orthorhombic In₃AsSSe₂(100) in Pmn2₁ (4.1 Å thick film) was studied in r2SCAN+D3(BJ)-ATM, where its valence band maximum below the vacuum level equals 5.94 eV.

Within rMS-RPBEl, tetragonal Fe₂PtPdSi₂ in P4mm is found to have an average DOS within approximately ±0.4 eV of the Fermi level of 0.578 states/eV per atom, a spin polarization around the Fermi energy of -67.07 % and a maximum site-projected spin moment of 2.026 Bohr magnetons.

hexagonal Sc₂Ni₃Zn(101̄0) in P6₃/mmc (8.6 Å thick film) was studied in DFT-PBEsol, where its surface energy per unit area equals 1.94 J/m^2.

hexagonal Ta₄AuC₂As(112̄0) in P6̄m2 (4.8 Å thick film) was studied in DFT-HSE06, where its work function equals 4.10 eV.

Within DFT-r2SCAN, monoclinic Y₄SiPTeSe in P2/m is found to have a transverse sound velocity v_t of the polycrystalline aggregate of 3.116 km s⁻¹ and a Debye temperature derived from elastic moduli of 349.2 K.

Within DFT-PBEsol, the point defect Nb_Pd in B2 MnPd in Pm3̄m (1 of 16 replaced) (remark: doubtful: the cell's symmetry or starting geometry may have kept it from a lower structure) is found to have a total spin magnetic moment of the cell of 0.064 Bohr magnetons.

A thin film exposing the (111) face of La₆In₂N (thickness: approx. 12 Å, indexing: ordered cell, substitution: Tl for outermost In) was studied in HSE03 (remark: doubtful: this k-mesh is coarse for a metal), where its work function equals 3.10 eV.

Within r2SCAN+SOC, trigonal HgSbAs(112̄0) in P3m1 (9.9 Å thick film) (remark: doubtful: it includes the strain energy of another functional's geometry) is found to have a surface energy per unit area of 0.17 J/m^2.

Within DFT (LDA), rhombohedral ordered MgSe₀.₅Te₀.₅(112̄0) in R3m (15.3 Å thick film) is found to have an electron affinity χ of 3.86 eV.

monoclinic V₁₀Mo(100) in C2/m (10.6 Å thick film) was studied in r2SCAN-L, where its average DOS within approximately ±0.2 eV of the Fermi level equals 1.388 states/eV per atom.

Within DFT-r2SCAN, rhombohedral SrIrZn₂ in R3m (remark: doubtful) is found to have an average DOS within approximately ±0.4 eV of the Fermi level of 0.432 states/eV per atom.

Within PET-OMAD-S (machine-learned potential), Ta4Mo2ZnGa3 in Amm2 is found to have a volume of 15.6 Å3/atom.

Within DFT-r2SCAN, tetragonal Ti₃GaC(101) in P4/mbm (11.8 Å thick film) is found to have a surface energy per unit area of 2.64 J/m^2.

Within DFT-HSE06, a neutral Ge-on-Si antisite in Mg2GeSi2O8 in C2/m (26-atom cell, from the pure elements) is found to have an E_form of 3.30 eV.

Within DFT-PBEsol, tetragonal SrCa₂PSb in P4mm is found to have an isotropic shear modulus μ (Hill approximation) of 17.28 GPa, a VRH Young's modulus of 43.46 GPa, a second-order elastic constant C11 of 81.97 GPa, a second-order elastic constant C12 of 10.09 GPa, a second-order elastic constant C13 of 15.73 GPa and a second-order elastic constant C33 of 36.79 GPa.

Within DFT-HSE06, the (010) surface of RbSnCl3 in Amm2 (15.2 Å film) (remark: doubtful: it includes the strain energy of another functional's geometry) is found to have a surface energy per unit area of -0.08 J/m^2.

rhombohedral PdAuIn(112̄0) in R3̄m (8.8 Å thick film) was studied in DFT-r2SCAN, where its average DOS within approximately ±0.2 eV of the Fermi level equals 0.320 states/eV per atom.

Within DFT-HSE06, a vanadium dopant on a Ti site in cubic Ti₃Zn₃N in Fd3̄m (1 of 12 replaced) is found to have an average DOS within approximately ±0.4 eV of the Fermi level of 0.460 states/eV per atom.

Within DFT-HSE06, tetragonal TaNi in P4/nmm is found to have a second-order elastic constant C33 of 351.4 GPa, a second-order elastic constant C44 of 113.7 GPa, a VRH Poisson's ratio of 0.315, a polycrystalline longitudinal sound velocity of 5.068 km s⁻¹, a transverse sound velocity v_t of the polycrystalline aggregate of 2.634 km s⁻¹ and a Debye temperature derived from elastic moduli of 362.1 K.

trigonal Rb₂NaIrBr₆ in P3̄m1 was studied in DFT-HSE06, where its a-axis lattice constant equals 7.529 angstrom, its c equals 7.126 angstrom, its mass density equals 4.109 g/cm3, its mean nearest-neighbour (NN) spacing equals 2.752 angstrom and its separation of the closest pair of atoms equals 2.503 angstrom.

Within DFT-PBEsol, the point defect Fe_Ga⁰ (next to 10 Fe and 2 Ga) in orthorhombic Fe₅Ga₃ in Cmmm (32-site supercell, μ_Fe at the Fe-rich limit) is found to have an E_form of 0.30 eV.

Within DFT-r2SCAN, the point defect Cu_Mn in full-Heusler MnCo₂Al (1 of 8 replaced) is found to have an average DOS within approximately ±0.4 eV of the Fermi level of 0.691 states/eV per atom, a spin polarization around the Fermi energy of 5.75 %, a total spin magnetic moment of the cell of 33.52 Bohr magnetons and a maximum site-projected spin moment of 3.022 Bohr magnetons.

Within HSE03, a thin film exposing the (110) face of ZrNi₂Ga (thickness ≈ 8 Å, Ge substituted for the outermost Ga) is found to have an average DOS within approximately ±0.2 eV of the Fermi level of 0.504 states/eV per atom.

tetragonal SrLa₄Pt₄(100) in I4/m (14.3 Å thick film) was studied in DFT-r2SCAN, where its average DOS within approximately ±0.2 eV of the Fermi level equals 0.623 states/eV per atom.